Calculated properties

* C40 NbSi2, (10-11) face, 2 Si termination above Si and, on the other side, Si termination above NbSi: r²SCAN mean surface energy 2.13 J/m², mean tensile surface stress averaged over directions 1.5 N/m
* Ti3Ta3Si4 in Amm2, (011) face, Ta termination above Si and Ta and, on the other side, Si termination above Ti, Ti, Si, Ta, Si and Ti: r²SCAN mean surface energy 2.72 J/m², mean tensile surface stress averaged over directions 2.2 N/m
* Ta4Rh5 in I4/mmm, (100) face, Ta2Rh termination above 2 Rh and, on the other side, 2 Rh termination above Ta: r²SCAN mean surface energy 2.67 J/m², mean tensile surface stress averaged over directions 1.6 N/m
* WRu3 in Pmm2, (011) face, Ru termination above Ru and W and, on the other side, Ru termination above W: r²SCAN mean surface energy 3.26 J/m², mean tensile surface stress averaged over directions 4.1 N/m
* Mg4RhCu in I422, (100) face, RhCu termination above 2 Mg and, on the other side, 2 Mg termination above 2 Mg: r²SCAN mean surface energy 1.30 J/m², mean tensile surface stress averaged over directions 0.8 N/m
* SrIrIn6 in Pmma, (100) face, 2 In termination above In and, on the other side, In termination above SrIrIn2: r²SCAN mean surface energy 0.80 J/m², mean tensile surface stress averaged over directions 0.3 N/m
* ordered VW0.25Mo0.75 in Pmmm, (011) face, VMo termination above VMo and VW and, on the other side, VMo termination above VW: r²SCAN mean surface energy 3.25 J/m², mean tensile surface stress averaged over directions 2.7 N/m
* Sc2Pt4GaAl in P-3m1, (10-10) surface, ending in half a plane of GaAl over ScPt2: r²SCAN mean surface energy 1.67 J/m², mean tensile surface stress averaged over directions 0.7 N/m
* Sc4As3Se in Cmmm, (010) face, Sc2AsSe termination above Sc2As2 and, on the other side, Sc2As2 termination above Sc2AsSe: r²SCAN mean surface energy 0.70 J/m², mean tensile surface stress averaged over directions 1.7 N/m
* La4GeBiTe2 in P2/m, (10-1) face, La termination above BiTe and, on the other side, La2GeTe termination above La: r2SCAN+rVV10 mean surface energy 0.66 J/m², mean tensile surface stress averaged over directions 0.9 N/m
* V6CoGa in Pm-3, (110) face, a half-occupied layer of CoGa termination above 2 V: r²SCAN mean surface energy 2.99 J/m², mean tensile surface stress averaged over directions 2.8 N/m
* Y3Ir2 in I4/mcm, (101) face, Y2Ir termination above Y and, on the other side, Y termination above Ir: r²SCAN mean surface energy 1.29 J/m², mean tensile surface stress averaged over directions 1.0 N/m
* Ru3Si in P4/mmm, (100) face, RuSi termination above 2 Ru and, on the other side, 2 Ru termination above RuSi: r²SCAN mean surface energy 3.09 J/m², mean tensile surface stress averaged over directions 2.9 N/m
* GdFe2Si2 in I4/mmm, (101) face, Gd termination above Fe and, on the other side, Fe termination above Si: r²SCAN mean surface energy 1.96 J/m², mean tensile surface stress averaged over directions -0.2 N/m
* Cu7Ge in Fm-3m, (111) face, Cu3Ge termination above 4 Cu and, on the other side, 4 Cu termination above Cu3Ge: r²SCAN mean surface energy 1.30 J/m², mean tensile surface stress averaged over directions 2.5 N/m
* Ta5B2P in I4/mcm, (110) face, a half-occupied layer of Ta termination above Ta2P2 and, on the other side, a half-occupied layer of Ta termination above B: r²SCAN mean surface energy 3.26 J/m², mean tensile surface stress averaged over directions 3.6 N/m
* Mn4GaAlC2 in P-6m2, (0001) face, Ga termination above Mn and, on the other side, Mn termination above C, Mn and Al: r²SCAN mean surface energy 1.91 J/m², mean tensile surface stress averaged over directions 0.6 N/m
* TiW7 in P4/mmm, (101) face, TiW termination above 2 W and, on the other side, 2 W termination above 2 W and 2 W: r²SCAN mean surface energy 3.74 J/m², mean tensile surface stress averaged over directions 1.9 N/m
* MgCd2ZnTe4 in I-4, (001) face, a half-occupied layer of CdZn termination above 2 Te: r2SCAN+rVV10 mean surface energy 0.67 J/m², filled surface states above valence top 0.41 eV, empty surface states below conduction bottom 0.15 eV, mean tensile surface stress averaged over directions 0.1 N/m
* Mn2TiO4 in P4322, (100) face, a half-occupied layer of O termination above 2 Mn and, on the other side, a half-occupied layer of O termination above Mn3Ti: r2SCAN+U mean surface energy 1.22 J/m², empty surface states below conduction bottom 0.36 eV, mean tensile surface stress averaged over directions 0.9 N/m
* CaAuSi in Imm2, (101) face, Ca termination above 2 Si and, on the other side, Ca termination above 2 Au: r²SCAN mean surface energy 1.20 J/m², mean tensile surface stress averaged over directions 0.5 N/m
* ordered Ba0.25Sr0.75O in Cmmm, (010) face, BaSrO2 termination above Sr2O2 and, on the other side, Sr2O2 termination above BaSrO2: r²SCAN mean surface energy 0.53 J/m², mean tensile surface stress averaged over directions 1.7 N/m
* MnAl4 in Cm, (010) face, Mn termination above Al and, on the other side, Al termination above Al and Al: r²SCAN mean surface energy 1.24 J/m², mean tensile surface stress averaged over directions 0.9 N/m
* MnIr2 in Cm, (001) face, Ir termination above Ir and Ir and, on the other side, Mn termination above Ir: r²SCAN mean surface energy 2.53 J/m², mean tensile surface stress averaged over directions 3.8 N/m
* InZr4N3 in P63/mmc, (10-11) face, In termination above Zr, Zr, N, ZrN, In, N, Zr, Zr, Zr (out of ZrN), Zr, N, N, N and ZrN and, on the other side, Zr termination above N (out of ZrN), In, Zr, Zr, Zr, N, N, ZrN, Zr, In, N and Zr: r²SCAN mean surface energy 1.88 J/m², mean tensile surface stress averaged over directions 3.2 N/m
* Ag2MgSnS4 in I-4, (112) face, a half-occupied layer of S termination above 2 S and Ag2MgSn and, on the other side, a half-occupied layer of S termination above Ag2MgSn: r²SCAN mean surface energy 0.56 J/m², filled surface states above valence top 0.50 eV, mean tensile surface stress averaged over directions 0.0 N/m
* Bi3GeS6 in Cmc21, (010) face, Ge termination above S and, on the other side, 3 Bi termination above S: r2SCAN+rVV10 mean surface energy 0.27 J/m², mean tensile surface stress averaged over directions 0.3 N/m
* La2Ni2GeSi in P-6m2, (10-12) surface, ending in NiGe over 2 La and, on the other side, ending in NiSi over 2 La: r²SCAN mean surface energy 1.08 J/m², mean tensile surface stress averaged over directions 0.7 N/m
* TmNiC2 in Amm2, (011) surface, ending in Tm over C and, on the other side, ending in Ni over C: r²SCAN mean surface energy 2.23 J/m², mean tensile surface stress averaged over directions 1.1 N/m
* cubic SrFeO3, (100) face, SrO termination above FeO2 and, on the other side, FeO2 termination above SrO: r²SCAN mean surface energy 1.19 J/m², mean tensile surface stress averaged over directions 2.4 N/m
* Co3Ga2Al in P4/mmm, (001) surface, ending in half a plane of Ga over Co and Al and, on the other side, ending in half a plane of Ga over Co and Ga: r²SCAN mean surface energy 2.39 J/m², mean tensile surface stress averaged over directions 2.5 N/m
* NbV2S in Cmcm, (001) face, NbS termination above V and, on the other side, V termination above V: r²SCAN mean surface energy 2.24 J/m², mean tensile surface stress averaged over directions 2.6 N/m